r2SCAN gives ordered Na2Ba0.25Sr0.75 [#156] a PDOS(E_F) of barium 5d orbitals per eV per atom of Ba of 1.50 and a PDOS(E_F) of strontium 4d orbitals per eV per atom of Sr of 0.94.
r2SCAN predicts that Ca5Al2Ge2N8 [Pbcn] has an elastic constant C11 of 227 GPa, an elastic constant C12 of 89.4 GPa, an elastic constant C13 of 61.0 GPa, an elastic constant C22 of 245 GPa, an elastic constant C23 of 69.4 GPa and an elastic constant C33 of 240 GPa.
r²SCAN+U predicts that Ca6MnO8 (calcium manganese oxide) [#225] has a distance between the nearest manganese and oxygen atoms of 1.97 Å and a distance between the nearest calcium and oxygen atoms of 2.34 Å.
r2SCAN predicts that Sr2Pt6GaB (strontium platinum gallium boride) [#166] (remark: metallic, and in good metals electrons carry most of the heat) has a bulk/shear modulus ratio of 2.95, a longitudinal sound velocity v_L of 3.93 km s⁻¹, a speed of sound (transverse waves) of 1.90 km s⁻¹, a Debye sound velocity v_D of 2.13 km s⁻¹, a Debye temperature of 240 K and a minimal lattice thermal conductivity (k_min) of 0.61 W/(m·K).
HSE06 predicts that C10H11N3OS [P-1] has a computed smallest direct band-gap energy E_g,dir of 3.69 eV and a computed band gap in the presence of spin-orbit coupling of 3.65 eV.
r²SCAN+U+rVV10 gives FeTeBr7 [#1] a hole eff. mass (20° from [110]) of 2.3 m0, a hole eff. mass (4° from [1−10]) of 4.6 m0 and an effective mass of holes in the c direction of 10 m0.
r2SCAN predicts that intermetallic K3AuSn4 [#59] has a distance between the nearest gold and tin atoms of 2.79 Å and a distance between the nearest potassium and gold atoms of 3.36 Å.
r2SCAN predicts that Hf3Ru4Ga [R-3m] has an interband ε_2 at 0.5 eV of 27, an interband ε_2 at 0.75 eV of 14, an interband ε_2 at 1 eV of 11, an interband ε_2 at 1.25 eV of 17, an interband ε_2 at 1.5 eV of 21 and an interband ε_2 at 2 eV of 17.
r2SCAN predicts that K2Cm2Ti3O10 [#139] has a density-of-states mass of conduction electrons of 1.2 m0, an effective density of states for electrons at T = 300 K of 3.2e+19 cm⁻³, a gap to the next-higher conduction band in the same spin channel of 0.11 eV, an effective mass (holes) of 5.0 m0, an effective hole mass for density of states calculations of 6.5 m0 and an effective density of states at the valence band edge at 300 K of 4.1e+20 cm⁻³.
r2SCAN gives RbGdW2O8 (rubidium gadolinium tungsten oxide) [#15] a Néel temperature T_N of 0.46 K, a mean-field ordering temperature of 0.87 K, a paramagnetic Curie temperature θ_p of -0.79 K, a bandwidth of the spin-wave dispersion of 0.071 meV, a maximum spin-wave velocity of 0.036 km s⁻¹ and a velocity of the slowest spin waves of 0.02 km s⁻¹.
r2SCAN predicts that BaUO6PF [#14] has a density-of-states mass of conduction electrons of 43 m0, an effective density of states for electrons at T = 300 K of 7.1e+21 cm⁻³, an energy separation between the two lowest conduction bands of 0.00 eV, an effective mass (holes) of 8.3 m0, an effective hole mass for density of states calculations of 10 m0 and an effective density of states at the valence band edge at 300 K of 8.3e+20 cm⁻³.
r2SCAN predicts that Hf8C5N3 [#166] has a shear modulus of 204 GPa, a Young's modulus E of 485 GPa, a ν of 0.19, a mass per unit volume of 13.1 g/cm³, a B of 260 GPa and an A_U of 0.01.
r²SCAN+rVV10 shifted to the HSE06 gap predicts that RuAg2Br4F2 [#12] has a refractive index (589 nm, 31° from c) of 2.43, a refractive index at 589 nm for light polarized at 33° to a of 2.75 and an index of refraction for b-polarized light (589 nm) of 3.01.
r²SCAN+rVV10 predicts that C8H8BrNO2 [P21/c] has an electric field gradient (EFG) V_zz at nitrogen nuclei of -9.79 ×10²¹ V/m², a (V_xx − V_yy)/V_zz at the N site of 0.26, a N quadrupolar coupling constant C_Q (absolute value) of 4.84 MHz, a highest ν_NQR(N) of 3.95 MHz, an electric field gradient (EFG) V_zz at bromine nuclei of 73.2 ×10²¹ V/m² and a (V_xx − V_yy)/V_zz at the Br site of 0.16.
r²SCAN+rVV10 gives CsCd4As3 (cesium cadmium arsenide) [#123] an electric field gradient (EFG) V_zz at cesium nuclei of -0.21 ×10²¹ V/m², a (V_xx − V_yy)/V_zz at the Cs site of 0.00, a Cs quadrupolar coupling constant C_Q (absolute value) of 0.017 MHz, a highest ν_NQR(Cs) of 0.004 MHz, an electric field gradient (EFG) V_zz at cadmium nuclei of -9.19 ×10²¹ V/m² and a (V_xx − V_yy)/V_zz at the Cd site of 0.54.
r2SCAN gives intermetallic LaPd2Sn [#62] a bare intraband plasma frequency ħω_p of 2.04 eV, a minimum unscreened ħω_p over polarizations of 1.53 eV, a lowest plasmon frequency of 11.48 eV, a LSPR quality factor −ε′/ε″ (λ = 633 nm) of 0.04, an α_s (opaque sample) of 46 % and a light transmittance τ_v of a 10 nm layer of 26 %.
r2SCAN gives LiCaMnH8 (lithium calcium manganese hydride) [#82] an ab-plane effective electron mass of 1.8 m0 and an electron effective mass along the c axis of 1.2 m0.
r²SCAN+rVV10 shifted to the HSE06 gap gives C6H4Br2 [#14] a long-wavelength refractive index of 1.85, an electronic part of the relative permittivity (ε_el) of 3.43, a RI at 589 nm of 1.90, an optical anisotropy Δn in the long-wavelength limit of 0.335, a refractive-index anisotropy at 589 nm of 0.371 and a V-number of 24.
r2SCAN gives intermetallic Nb2MoSn [#131] (remark: metallic, and in good metals electrons carry most of the heat) an electronic thermal conductivity from the Wiedemann–Franz law at 300 K of 7.1 W/(m·K), a bulk/shear modulus ratio of 2.25, a longitudinal sound velocity v_L of 5.72 km s⁻¹, a speed of sound (transverse waves) of 3.02 km s⁻¹, a Debye sound velocity v_D of 3.38 km s⁻¹, a Debye temperature of 385 K and a minimal lattice thermal conductivity (k_min) of 0.96 W/(m·K).
r2SCAN gives intermetallic Ca2ZrRh3 [#65] a distance between the nearest zirconium and rhodium atoms of 2.72 Å and a distance between the nearest calcium and rhodium atoms of 2.83 Å.
r²SCAN+U gives FrCrMo2O8 [P-3m1] a maximum spin moment within an atomic sphere of 2.37 μ_B.
r²SCAN+rVV10 gives Y3AlTe6 (yttrium aluminum telluride) [#36] an average volume per atom of 32.2 Å^3/atom.
r²SCAN+rVV10 gives Rb3La3NpS8 (rubidium lanthanum neptunium sulfide) [#166] an E_hull of 42 meV/atom, an E_coh of 5.08 eV atom⁻¹, a mass per unit volume of 4.07 g/cm³ and a SOC-corrected formation energy of -2.110 eV atom⁻¹.
r²SCAN+rVV10 gives C14H12N4O5 [#2] an energy separation between the two highest valence bands of 0.06 eV.
r2SCAN predicts that intermetallic Y5MgIn6 [#71] has an electric field gradient (EFG) V_zz at magnesium nuclei of -1.00 ×10²¹ V/m², a (V_xx − V_yy)/V_zz at the Mg site of 0.45, a Mg quadrupolar coupling constant C_Q (absolute value) of 4.80 MHz and a highest ν_NQR(Mg) of 1.39 MHz.
r2SCAN gives intermetallic TbAl3 [#166] a density of electronic states at ε_F of 0.27 per eV per atom.
r2SCAN gives intermetallic Sr3Ag2 [#127] a plasma frequency of 2.57 eV, a root-mean-square Fermi velocity of 3.34 ×10⁵ m/s, a product of resistivity and mean free path of 27.9 ×10⁻¹⁶ Ω m², a lowest free-carrier plasma energy of 2.46 eV, a maximum plasma frequency of 2.77 eV and a ρλ product along the best axis of 26.8 ×10⁻¹⁶ Ω m².
r2SCAN gives NdPtIn [P-62m] an average volume per atom of 23.1 Å^3/atom.
r2SCAN predicts that Co7Zn [Fm-3m] has a 450 nm reflectance of 52 %, a 550 nm reflectance of 61 %, a 633 nm reflectance of 67 % and a 650 nm reflectance of 67 %.
r2SCAN predicts that intermetallic Sc3CuAu2Zn3 [#189] has a bandwidth of hyperbolic dispersion of 0.00 eV and an absorptive part ε_2 of the interband dielectric function averaged from 800 to 2500 nm of 35.
r2SCAN predicts that HfZr9Zn2 [P4/mmm] has a 450 nm reflectance of 56 %, a 550 nm reflectance of 59 %, a 633 nm reflectance of 61 % and a 650 nm reflectance of 62 %.
r2SCAN predicts that intermetallic CaMg2Zn3 [#194] has a (ρλ)_max (worst transport axis) of 16.5 ×10⁻¹⁶ Ω m².